DFT results

non-crystalline HfO2 with 6.7 OH nm⁻², on which O-H* + MoOF4 → O-MoOF3* + HF has taken place, reaction MoOF3* + H2 → MoHF3(OH)*, 1.19 nm² cell, gas at 10 Pa
functional: transition-state theory on ωB97M-V//r2SCAN+rVV10
remark: not checked against measurements; one patch of a glass that a learned potential made; the precursor's own reaction is doubtful; with estimated vibrations
log10 of the surface reaction rate constant relative to the adsorbed state, k in s⁻¹, T = 250 °C: -8.7

methyl-terminated amorphous SiO2 with residual OH (2.8 Si-CH3 and 1.4 OH per nm²), a model of SiOCH, reaction Mo(PhEt)2 → Mo(PhEt)* + PhEt (Mo(PhEt)2 = bis(ethylbenzene)molybdenum), 1.45 nm² cell, gas at 10 Pa
functional: transition-state theory on optB88-vdW//r2SCAN+rVV10
remark: not checked against measurements; one patch of a glass that a learned potential made; the slab may have a lower form
Arrhenius activation energy for desorption of the gaseous product at 250 °C: 0.72 eV
lg(k_des/s⁻¹) for gaseous product desorption, T = 250 °C: 10.9

W(110) with a (2×1) array of threefold-coordinated O adatoms at a coverage of 0.5 ML, tetrakis(dimethylamido)hafnium adsorbed on a full inhibitor layer of (dimethylamino)trimethylsilane (bound by SiMe3(NMe2) → SiC3H9* + C2H6N*; 1.2 per nm²), less one molecule per cell,, 1.70 nm² cell, gas at 10 Pa
functional: transition-state theory on r2SCAN+rVV10
remark: not checked against measurements; with estimated vibrations
log10 θ_mol,eq (fractional, non-reactive) at 250 °C: 0.0

clean (100) surface of TiN, reaction [C4H10O3P]* + Mo(CO)6 → [C4H10O3P]Mo(CO)5* + CO at a full inhibitor layer of butylphosphonic acid (bound by BuPO3H2 → PC4H10O3* + ½ H2; 5.6 per nm²), less one molecule per cell,, 1.78 nm² cell
functional: optB88-vdW//r2SCAN+rVV10
remark: not checked against measurements; from a constrained structure, not a true saddle
transition-state level, with the zero of energy at the separated reactants: 3.19 eV

clean Cu(111) surface, reaction Ru(EtCp)(dmpd) → Ru(dmpd)* + EtCp* (Ru(EtCp)(dmpd) = (2,4-dimethylpentadienyl)(ethylcyclopentadienyl)ruthenium) at a full inhibitor layer of butanethiol (bound by BuSH → C4H9S* + ½ H2; 6.1 per nm²), less one molecule per cell,, 1.48 nm² cell
functional: optB88-vdW//r2SCAN+rVV10
remark: not checked against measurements; a surface atom is drawn up, over an unknown barrier; from a constrained structure, not a true saddle; its electronic state is in doubt
transition-state level, with the zero of energy at the separated reactants: 3.28 eV
reaction barrier from the adsorbed state: 4.12 eV
E_TS(inhibited) − E_TS(uninhibited), each at its best site: 2.94 eV

Ru(0001)-(2×2)-O (0.25 ML, hcp sites), reaction [C6H6N]H* + Ru(EtCp)2 → [C6H6N]Ru(EtCp)* + EtCpH (Ru(EtCp)2 = bis(ethylcyclopentadienyl)ruthenium) at a full inhibitor layer of aniline (bound by aniline → C6H6N* + ½ H2; 4.0 per nm²), less one molecule per cell,, 1.76 nm² cell, gas at 10 Pa
functional: transition-state theory on optB88-vdW//r2SCAN+rVV10
remark: not checked against measurements; with estimated vibrations
log10 of the net rate per site in s⁻¹ at 150 °C, ignoring competing reactions: -14.0
log10 of the net rate per site in s⁻¹ at 250 °C, ignoring competing reactions: -11.4
log10 of the net rate per site in s⁻¹ at 350 °C, ignoring competing reactions: -9.6